Within PBEsol, HfSn3S7Se (space group No. 160) is found to have an average volume per atom of 23.4 Å³/atom.

Within r2SCAN, TiNi5Cu2 (space group No. 139) (+1.6% equibiaxial strain in (001)) is found to have an average volume per atom of 11.2 Å³/atom.